Task: estimate the vdW-DF2 result for H₂O/Ru(101̄0), clean surface (non-dissociative adsorption, θ = 1.09 nm⁻²) (remark: the same calculation in r2SCAN+rVV10 missed its lab check).
Answer: ΔE_ads (negative means binding) -0.53 eV

Task: estimate the r²SCAN+rVV10//rev-vdW-DF2 result for PFO adsorbed on Ir(111) (remark: the same calculation in rev-vdW-DF2 missed its lab check).
Answer: E_f (vs. H₂O(g), PH₃(g), HF(g), H₂(g)) -2.97 eV

Task: estimate the r²SCAN-D4//ωB97X-D3(BJ) result for the electron-impact fragmentation of SnHCl gas into the cation SnH⁺ and the atomic anion Cl⁻ (remark: not checked against measurements).
Answer: 0 K thermochemical threshold energy 7.78 eV

Q: What does rev-vdW-DF2 give for Ge on Ga's site in free-standing monolayer GaTe (remark: not checked against measurements)?
A: The formation energy when neutral (from diamond-structure Ge and solid Ga) is 1.25 eV.

Q: What does PBE0-D3(BJ)//ωB97X-D3(BJ) give for dissociative electron capture by Ga(O₂CH) in the gas phase to form Ga⁻ and O₂CH (remark: not checked against measurements; an atom's spin-orbit lowering may be too small)?
A: The 0 K thermochemical threshold energy is 4.28 eV.

Q: What does transition-state theory on rev-vdW-DF2//r²SCAN+rVV10 (no better than guessing on published processes) give for the initial uptake of bis(ethylcyclopentadienyl)ruthenium after the inhibitor acetylacetone (enol) (100 Pa; a layer with a one-molecule gap in each cell wherever it stays) on uncovered TiN(100) vs. amorphous Si₃N₄ functionalized with NH₂ at 4.3/nm² and NH at 4.3/nm² (precursor gas at 10 Pa) (remark: this method missed its lab check on sticking probabilities; first steps on ideal surfaces, not a film's selectivity; one patch of a glass that a learned potential made; the slab has a lower form; this approach missed its lab check on selectivity; uptake on Si3N4 is rough; uptake on TiN(100) is rough)?
A: The lg of the uptake rate on TiN(100) relative to that on Si₃N₄, at 150 °C is 1.1, the lg of the uptake rate on TiN(100) relative to that on Si₃N₄, at 250 °C is 1.0 and the lg of the uptake rate on TiN(100) relative to that on Si₃N₄, at 350 °C is 0.9.

Q: What does transition-state theory on r²SCAN+rVV10 give for the reaction Mo(NtBu)2(NMe2)2 → Mo(NtBu)(NMe2)2* + NtBu* (Mo(NtBu)2(NMe2)2 = bis(tert-butylimido)bis(dimethylamido)molybdenum) at a full inhibitor layer of butanal (bound by butanal → C4H7O* + ½ H2; 5.9 per nm²), less one molecule per cell, on pristine Mo(110) (at a gas pressure of 10 Pa, in a 1.54 nm² simulation cell) (remark: not checked against measurements; a structure isn't fully relaxed; a surface atom is drawn up, over an unknown barrier; from a constrained structure, not a true saddle; its electronic state is in doubt; the final products' energy is unknown; with estimated vibrations)?
A: The log10 of the net turnover frequency in s⁻¹ at 150 °C, neglecting competing reactions is -75.5, the log10 of the net turnover frequency in s⁻¹ at 250 °C, neglecting competing reactions is -62.3 and the log10 of the net turnover frequency in s⁻¹ at 350 °C, neglecting competing reactions is -53.3.

Q: What does r²SCAN+SOC + Boltzmann transport with a constant mean free path give for LaRhGe₃ [I4mm] (crystal structure from r2SCAN) (remark: the same calculation in r2SCAN missed its lab check)?
A: The effective carrier density derived from the magnitude of the averaged Hall coefficient at 295 K is 3.45 ×10²² cm⁻³ and the μ_H/λ at 295 K (mean free path λ in nm) is 0.912 cm² V⁻¹ s⁻¹.